Computed values

theta-Al2O3, Mg_Al–Mg_Al, charge +1, spin 3/2, on the Al site with 4 O at a mean 1.77 Å and the Al site with 6 O at a mean 1.93 Å, about C1 symmetry, nucleus: Al with 6 O at 1.88 to 1.93 Å, 1.88 Å from the atom with the most spin by r2SCAN on HSE06 geometries (remark: the isotropic part lacks core polarization) → isotropic component of the aluminum-27 hyperfine interaction -6.66 MHz, ²⁷Al dipolar hyperfine coupling b (A∥ = a_iso + 2b) 0.35 MHz
2H-AlN, Tc_Al, charge +2, spin 1, about C3v symmetry, nucleus: Al with 4 N at 1.86 to 1.97 Å, 3.07 Å from the atom with the most spin, mean of 3 alike by PBEsol on HSE06 geometries (remark: the isotropic part lacks core polarization) → isotropic component of the aluminum-27 hyperfine interaction 14.0 MHz, ²⁷Al dipolar hyperfine coupling b (A∥ = a_iso + 2b) 1.59 MHz